DFT results

Calculations on SnSSe (Cc) (ε = +1.6% along [010], all other strain components zero) with r2SCAN yield an average nearest-neighbor distance of 2.459 angstrom, a minimum first-shell coordination distance d_min of Se of 2.542 angstrom and a d_max from Se to its first coordination shell of 2.544 angstrom.
Calculations on Ir3ZnN (Pm-3m) with r2SCAN yield an electronic DOS in a window of about ±0.2 eV centered on the Fermi energy of 0.759 states/eV per atom.
Calculations on ScBi2FeO6 (R3) ((0001) biaxial strain, ε = +0.75%) with LDA+U (remark: not the ground state) yield a magnetic moment of 0.50 μB/atom.
Calculations on Cr3GaB4 (Pmmm) (+1.2% biaxial strain in the (001) plane) with PBE yield an electronic DOS in a window of about ±0.2 eV centered on the Fermi energy of 0.582 states/eV per atom.